DFT results

| crystal | space group | method | remark | harmonic mean of the directional hole effective masses [m₀] |
|---|---|---|---|---|
| tetragonal LiAgF2 | P4/mmm | GGA-PBE | doubtful | 1.217 |